{"compound": "InGaZnO4 in a low-density amorphous state at 5.53 g/cm³", "system": "O atom (bonded to 1 In, 1 Ga and 1 Zn; 2.63 Å from the defect) at an O vacancy holding one H (charge +1; as H on metal; the missing O was bonded to 2 In, 1 Ga and 1 Zn; nearest metals Ga at 1.8 Å, In at 2.2 Å, In at 2.6 Å, Zn at 3.6 Å and Zn at 3.7 Å)", "method": "HSE06 on r2SCAN geometries", "remark": "such values missed their lab check; a learned potential made the glass; includes a lasting rearrangement of the glass", "quadrupole coupling C_Q of ¹⁷O [MHz]": 5.08}